Relaxed structures from a DFT study of interstitial F at the coincidence interface of RuAl(110) with O-terminated α-quartz SiO2(0001)

They can include metastable forms and reference structures, such as a clean host or a free molecule. Learned potentials proposed many of the starting structures, and made any amorphous part.

A slab (Al66O72Ru66Si30, net moment 1.8 μB), relaxed in r2SCAN with the first 38 atoms held:
234
Lattice="0 8.4365 0 -14.9137 0 0 0 0 36.77" pbc="T T F"
Si -7.204 1.386 15.148
Si -12.244 1.448 15.185
Si -4.684 5.603 15.159
Si -9.737 5.685 15.162
Si -14.626 5.866 15.25
Si -2.287 1.564 15.309
O -5.94 1.934 15.997
O -3.353 5.96 16.013
O -13.342 0.714 16.137
O -10.944 1.733 16.104
O -10.786 4.905 16.141
O -5.75 5.009 16.231
O -13.321 6.007 16.181
O -8.534 6.11 16.173
O -8.107 0.61 16.287
O -1.005 1.626 16.315
O -3.445 1.168 16.419
O -0.766 5.387 16.441
Al -2.356 5.418 17.439
Al -5.171 1.172 17.478
Al -14.395 1.254 17.497
Ru -10.044 3.383 17.598
Ru -6.549 3.363 17.613
Al -11.093 0.989 17.743
Al -8.234 5.227 17.739
Al -11.251 5.661 17.727
Ru -9.485 7.542 17.656
Ru -12.856 7.611 17.681
Ru -3.693 7.573 17.708
Al -8.305 1.555 17.815
Ru -0.801 3.388 17.809
Al -14.129 5.356 17.78
Ru -6.838 7.683 17.772
Al -2.236 1.227 17.909
Ru -3.743 3.349 17.896
Al -5.337 5.646 17.859
Ru -0.823 7.485 17.901
Ru -12.723 3.238 17.984
O -13.851 2.844 6.516
O -3.939 2.792 6.521
O -1.365 6.988 6.506
O -8.908 2.722 6.587
O -11.41 6.955 6.598
O -6.421 6.983 6.592
O -14.808 1.987 7.494
O -4.862 2.015 7.594
O -12.314 6.103 7.627
O -2.324 6.22 7.554
O -9.787 1.906 7.669
O -7.324 6.195 7.675
Si -13.894 3.193 8.094
Si -8.887 3.177 8.138
Si -3.905 3.242 8.073
Si -6.388 7.441 8.143
Si -1.372 7.44 8.057
Si -11.427 7.355 8.166
O -2.022 0.371 8.546
O -7.047 0.36 8.649
O -9.605 4.504 8.649
O -4.533 4.611 8.582
O -12.163 0.231 8.693
O -14.598 4.508 8.657
O -2.673 2.879 9.047
O -12.682 2.801 9.083
O -7.623 2.886 9.102
O -10.181 7.029 9.142
O -5.141 7.109 9.113
O -0.16 7.077 9.059
Si -2.127 1.5 9.686
Si -14.581 5.695 9.741
Si -4.61 5.718 9.747
Si -12.168 1.43 9.769
Si -7.105 1.507 9.776
Si -9.634 5.645 9.785
O -10.68 1.662 10.347
O -0.689 1.809 10.358
O -13.1 5.901 10.35
O -8.165 5.871 10.415
O -3.166 5.988 10.426
O -5.654 1.75 10.452
O -3.148 0.975 10.828
O -8.159 1.048 10.915
O -5.645 5.192 10.875
O -13.17 1.054 10.991
O -10.646 5.184 10.967
O -0.665 5.328 10.962
Si -4.583 1.187 11.53
Si -9.641 1.25 11.515
Si -7.102 5.387 11.538
Si -14.647 1.339 11.579
Si -12.118 5.461 11.562
Si -2.14 5.508 11.582
O -5.075 8.214 12.142
O -7.549 3.987 12.211
O -2.607 4.081 12.176
O -10.076 8.298 12.21
O -0.336 8.436 12.243
O -12.65 4.133 12.303
O -9.653 2.453 12.593
O -12.096 6.664 12.637
O -4.418 2.251 12.74
O -14.621 2.484 12.722
O -7.031 6.533 12.674
O -2.114 6.602 12.782
Si -8.617 3.458 13.312
Si -3.534 3.455 13.337
Si -6.04 7.632 13.307
Si -11.107 7.737 13.321
Si -13.643 3.554 13.438
Si -1.217 7.782 13.425
O -6.903 0.408 13.913
O -11.974 0.523 13.895
O -4.506 4.58 13.928
O -9.377 4.74 13.913
O -14.522 4.74 14.099
O -2.16 0.431 14.164
O -7.919 2.688 14.529
O -5.181 6.995 14.502
O -10.318 7.054 14.541
O -12.826 2.854 14.632
O -2.597 2.951 14.567
O -0.221 7.22 14.565
Ru -12.732 1.353 19.648
Ru -6.719 1.248 19.701
Ru -3.726 5.441 19.715
Ru -9.724 5.489 19.737
Ru -0.831 5.54 19.743
Ru -0.733 1.233 19.795
Ru -9.74 1.26 19.776
Ru -3.823 1.292 19.784
Al -8.243 3.375 19.764
Ru -12.699 5.44 19.759
Ru -6.782 5.497 19.777
Al -11.218 7.582 19.75
Al -5.239 7.583 19.802
Al -14.319 3.422 19.932
Al -11.106 3.401 19.915
Al -5.327 3.401 19.851
Al -2.23 3.351 19.897
Al -14.137 7.592 19.852
Al -8.262 7.598 19.854
Al -2.348 7.636 19.878
Al -14.183 1.266 21.913
Al -11.239 1.279 21.89
Al -8.213 1.251 21.873
Al -5.291 1.275 21.913
Al -2.284 1.257 21.896
Ru -12.715 3.381 21.931
Ru -9.694 3.365 21.943
Ru -6.773 3.383 21.905
Ru -3.778 3.369 21.925
Al -14.217 5.49 21.892
Al -11.203 5.476 21.898
Al -8.256 5.501 21.901
Al -5.248 5.477 21.875
Al -2.292 5.491 21.915
Ru -12.687 7.592 21.887
Ru -9.745 7.602 21.909
Ru -6.746 7.588 21.916
Ru -3.791 7.595 21.921
Ru -0.779 7.592 21.905
Ru -0.799 3.373 21.978
Ru -12.717 1.249 24.024
Ru -9.723 1.281 24.014
Ru -6.758 1.27 24.025
Ru -3.773 1.262 24.014
Ru -0.786 1.265 24.012
Al -11.238 3.374 24.027
Al -8.213 3.377 24.049
Al -5.273 3.371 24.036
Ru -12.722 5.496 24.017
Ru -9.726 5.467 24.028
Ru -6.745 5.479 24.012
Ru -3.782 5.487 24.017
Ru -0.784 5.482 24.013
Al -14.204 7.592 23.991
Al -11.21 7.592 24.017
Al -8.261 7.59 24.031
Al -5.281 7.596 24.018
Al -2.263 7.59 24.011
Al -14.182 3.373 24.065
Al -2.301 3.374 24.054
Al -11.221 1.264 26.037
Al -11.232 5.484 26.037
Al -8.233 1.232 26.093
Al -14.235 1.302 26.101
Al -5.257 1.279 26.128
Al -2.273 1.266 26.11
Ru -3.785 3.375 26.147
Al -14.23 5.445 26.102
Al -8.223 5.517 26.09
Al -5.262 5.47 26.131
Al -2.273 5.482 26.111
Ru -6.755 7.595 26.144
Ru -3.776 7.592 26.083
Ru -0.698 7.591 26.143
Ru -6.813 3.374 26.212
Ru -0.802 3.374 26.159
Ru -12.765 7.594 26.22
Ru -9.826 7.591 26.238
Ru -12.628 3.372 26.252
Ru -9.683 3.377 26.25
Al -2.265 7.591 28
Ru -9.782 1.196 28.141
Ru -12.679 1.34 28.138
Ru -12.68 5.409 28.139
Ru -9.783 5.554 28.137
Al -5.219 7.592 28.13
Al -14.326 3.374 28.238
Al -5.257 3.374 28.208
Al -2.295 3.375 28.237
Al -8.155 7.593 28.23
Ru -0.802 1.233 28.295
Ru -6.757 1.282 28.264
Ru -3.731 1.258 28.325
Ru -6.757 5.468 28.265
Ru -3.733 5.489 28.324
Ru -0.8 5.514 28.295
Ru -14.051 7.594 28.41
Ru -10.966 3.377 28.492
Ru -8.388 3.374 28.456
Ru -11.488 7.591 28.463
Al -5.262 1.156 30.133
Al -5.261 5.58 30.133
Al -2.237 0.55 30.25
Al -14.12 1.138 30.165
Al -8.346 1.354 30.165
Ru -12.782 3.372 30.205
Al -8.348 5.394 30.162
Al -14.119 5.609 30.164
Al -2.238 6.197 30.25
Ru -9.697 7.592 30.213
Al -11.236 1.261 30.267
Al -11.236 5.486 30.267

A slab (Al66FO72Ru66Si30, net moment 1.7 μB), relaxed in r2SCAN with the first 38 atoms held:
235
Lattice="0 8.4365 0 -14.9137 0 0 0 0 36.77" pbc="T T F"
Si -7.204 1.386 15.148
Si -12.244 1.448 15.185
Si -4.684 5.603 15.159
Si -9.737 5.685 15.162
Si -14.626 5.866 15.25
Si -2.287 1.564 15.309
O -5.94 1.934 15.997
O -3.353 5.96 16.013
O -13.342 0.714 16.137
O -10.944 1.733 16.104
O -10.786 4.905 16.141
O -5.75 5.009 16.231
O -13.321 6.007 16.181
O -8.534 6.11 16.173
O -8.107 0.61 16.287
O -1.005 1.626 16.315
O -3.445 1.168 16.419
O -0.766 5.387 16.441
Al -2.356 5.418 17.439
Al -5.171 1.172 17.478
Al -14.395 1.254 17.497
Ru -10.044 3.383 17.598
Ru -6.549 3.363 17.613
Al -11.093 0.989 17.743
Al -8.234 5.227 17.739
Al -11.251 5.661 17.727
Ru -9.485 7.542 17.656
Ru -12.856 7.611 17.681
Ru -3.693 7.573 17.708
Al -8.305 1.555 17.815
Ru -0.801 3.388 17.809
Al -14.129 5.356 17.78
Ru -6.838 7.683 17.772
Al -2.236 1.227 17.909
Ru -3.743 3.349 17.896
Al -5.337 5.646 17.859
Ru -0.823 7.485 17.901
Ru -12.723 3.238 17.984
O -13.851 2.838 6.517
O -3.939 2.791 6.52
O -1.364 6.99 6.505
O -8.908 2.72 6.587
O -11.407 6.957 6.597
O -6.42 6.983 6.592
O -14.808 1.984 7.497
O -4.861 2.015 7.595
O -12.312 6.103 7.624
O -2.322 6.219 7.552
O -9.785 1.905 7.669
O -7.323 6.195 7.674
Si -13.895 3.19 8.094
Si -8.886 3.176 8.138
Si -3.903 3.241 8.072
Si -6.387 7.44 8.143
Si -1.371 7.439 8.058
Si -11.425 7.355 8.166
O -2.024 0.368 8.549
O -9.604 4.503 8.649
O -4.531 4.61 8.582
O -12.163 0.23 8.694
O -7.047 0.358 8.65
O -14.597 4.507 8.654
O -2.672 2.878 9.046
O -12.682 2.8 9.083
O -7.621 2.885 9.102
O -10.18 7.028 9.142
O -5.14 7.109 9.113
O -0.159 7.076 9.059
Si -2.126 1.499 9.686
Si -14.58 5.694 9.74
Si -4.609 5.717 9.747
Si -12.166 1.429 9.769
Si -7.103 1.507 9.777
Si -9.633 5.645 9.784
O -10.679 1.66 10.346
O -13.099 5.899 10.349
O -0.687 1.808 10.357
O -8.164 5.87 10.414
O -3.165 5.987 10.425
O -5.653 1.75 10.451
O -3.146 0.978 10.831
O -8.157 1.05 10.916
O -5.643 5.191 10.875
O -13.169 1.053 10.992
O -10.644 5.183 10.966
O -0.664 5.326 10.96
Si -4.582 1.187 11.531
Si -9.64 1.251 11.516
Si -7.101 5.387 11.538
Si -14.645 1.339 11.579
Si -12.117 5.461 11.561
Si -2.139 5.507 11.582
O -5.074 8.214 12.142
O -0.335 0 12.244
O -7.547 3.987 12.211
O -2.606 4.08 12.176
O -10.073 8.299 12.212
O -12.648 4.134 12.304
O -9.653 2.456 12.591
O -12.094 6.666 12.634
O -4.419 2.252 12.741
O -14.62 2.486 12.72
O -7.03 6.534 12.672
O -2.112 6.602 12.782
Si -8.617 3.459 13.312
Si -3.534 3.455 13.337
Si -6.039 7.633 13.307
Si -11.107 7.738 13.321
Si -13.643 3.555 13.438
Si -1.216 7.782 13.425
O -6.902 0.408 13.913
O -11.974 0.524 13.895
O -4.506 4.581 13.928
O -9.376 4.74 13.912
O -14.522 4.74 14.098
O -2.161 0.431 14.164
O -7.92 2.687 14.529
O -5.181 6.995 14.503
O -10.32 7.054 14.541
O -12.827 2.854 14.633
O -2.597 2.951 14.567
O -0.221 7.22 14.565
Ru -12.732 1.354 19.648
Ru -6.719 1.249 19.701
Ru -3.726 5.444 19.715
Ru -9.724 5.492 19.737
Ru -0.831 5.544 19.742
Ru -0.734 1.232 19.795
Ru -9.74 1.259 19.775
Ru -3.823 1.292 19.784
Al -8.245 3.376 19.759
Al -5.326 3.402 19.849
Ru -12.699 5.441 19.759
Ru -6.782 5.499 19.777
Al -11.221 7.583 19.754
Al -5.24 7.585 19.804
Al -14.32 3.423 19.93
Al -11.103 3.402 19.912
Al -2.23 3.353 19.894
Al -14.137 7.593 19.855
Al -8.259 7.599 19.858
Al -2.348 7.638 19.881
Al -8.213 1.248 21.873
Al -14.186 1.266 21.912
Al -11.236 1.277 21.888
Al -5.291 1.276 21.913
Al -2.286 1.257 21.897
Ru -12.71 3.38 21.924
Ru -9.693 3.365 21.941
Ru -6.779 3.383 21.896
Ru -3.779 3.369 21.92
Al -14.218 5.49 21.891
Al -11.203 5.478 21.896
Al -8.256 5.504 21.901
Al -5.248 5.476 21.874
Al -2.293 5.492 21.914
Ru -12.693 7.592 21.895
Ru -9.745 7.602 21.91
Ru -6.74 7.588 21.926
Ru -3.793 7.596 21.926
Ru -0.781 7.594 21.913
Ru -0.799 3.374 21.973
Ru -12.717 1.243 24.018
Ru -9.719 1.278 24.014
Ru -6.758 1.264 24.025
Ru -3.776 1.265 24.016
Ru -0.791 1.264 24.013
Al -14.165 3.373 24.035
Al -11.237 3.373 24.021
Al -8.21 3.378 24.047
Al -5.293 3.372 24.006
Al -2.301 3.375 24.04
Ru -12.723 5.503 24.014
Ru -9.725 5.469 24.025
Ru -6.743 5.488 24.012
Ru -3.783 5.488 24.016
Ru -0.788 5.486 24.013
Al -14.223 7.592 24.021
Al -11.21 7.591 24.021
Al -8.259 7.591 24.039
Al -2.272 7.592 24.025
Al -5.26 7.598 24.052
Al -11.225 1.267 26.027
Al -11.232 5.481 26.032
Al -8.225 1.237 26.102
Al -14.224 1.286 26.086
Al -5.261 1.262 26.138
Al -2.283 1.257 26.11
Ru -3.828 3.379 26.099
Ru -0.757 3.377 26.107
Al -14.226 5.463 26.096
Al -8.22 5.517 26.086
Al -5.26 5.495 26.134
Al -2.279 5.495 26.107
Ru -3.735 7.595 26.143
Ru -12.629 3.373 26.245
Ru -9.682 3.378 26.235
Ru -6.807 3.377 26.209
Ru -12.773 7.592 26.233
Ru -9.828 7.59 26.244
Ru -6.749 7.596 26.16
Ru -0.735 7.591 26.203
Al -2.304 3.367 27.982
Ru -9.795 1.19 28.127
Ru -12.677 1.332 28.132
Ru -12.676 5.41 28.135
Ru -9.779 5.553 28.13
Al -14.321 3.377 28.236
Al -5.253 3.364 28.206
Al -8.145 7.599 28.239
Al -5.219 7.605 28.181
Ru -6.751 1.286 28.302
Ru -0.79 1.253 28.252
Ru -6.763 5.463 28.262
Ru -3.733 5.48 28.337
Ru -0.81 5.495 28.283
Al -2.259 7.605 28.263
Ru -3.746 1.273 28.355
Ru -8.395 3.364 28.438
Ru -14.084 7.589 28.441
Ru -10.967 3.373 28.478
Ru -11.496 7.587 28.473
Al -14.131 1.201 30.142
Al -8.368 1.356 30.141
Al -14.122 5.544 30.148
Al -5.279 5.5 30.122
Al -5.255 1.23 30.222
Al -2.21 1.917 30.182
Ru -12.748 3.37 30.207
Al -2.208 4.759 30.22
Al -8.356 5.368 30.159
Ru -9.698 7.584 30.208
Al -11.237 1.25 30.266
Al -11.23 5.485 30.267
F -5.313 1.195 31.885
